Calculated properties

Task: estimate the r²SCAN+rVV10 result for monoclinic MnSb₂Se₆Tl₃ [#12].
Answer: 6s-projected local density of states at the Fermi level per eV per thallium atom 0.15, 6p-projected local density of states at the Fermi level per eV per thallium atom 0.067, 3d-projected local density of states at the Fermi level per eV per manganese atom 0.43, 5s-projected local density of states at the Fermi level per eV per antimony atom 0.15, 5p-projected local density of states at the Fermi level per eV per antimony atom 0.055 and 4p-projected local density of states at the Fermi level per eV per selenium atom 0.47

Task: estimate the r²SCAN result for tetragonal Sc₅Co₂Ir intermetallic [#140].
Answer: 3d-projected local density of states at the Fermi level per eV per scandium atom 0.60, 3d-projected local density of states at the Fermi level per eV per cobalt atom 0.52 and 5d-projected local density of states at the Fermi level per eV per iridium atom 0.11

Q: What does r²SCAN give for orthorhombic PdAg₆Au₅ intermetallic [#71]?
A: The 4d-projected local density of states at the Fermi level per eV per palladium atom is 0.21, the 4d-projected local density of states at the Fermi level per eV per silver atom is 0.041 and the 5d-projected local density of states at the Fermi level per eV per gold atom is 0.053.

Task: estimate the r²SCAN result for orthorhombic Gd₂Au intermetallic [#62].
Answer: 5d-projected local density of states at the Fermi level per eV per gadolinium atom 0.79, 4f-projected local density of states at the Fermi level per eV per gadolinium atom 0.042 and 5d-projected local density of states at the Fermi level per eV per gold atom 0.072